HSE06 run on Al1.5V0.5O3 (R-3c, rhombohedral), substitutionally disordered alloy finished: computed band gap = 2.93 eV
HSE06 run on Zn0.114Hg0.886Se (F-43m, cubic), substitutionally disordered alloy finished: computed band gap = 0.06 eV
HSE06 run on GdGa0.125Ti0.875O3 (Pnma, orthorhombic), substitutionally disordered alloy finished: computed band gap = 2.15 eV
HSE06 run on AgAl0.5In0.5Te2 (I-42d, tetragonal), substitutionally disordered alloy finished: computed band gap = 1.47 eV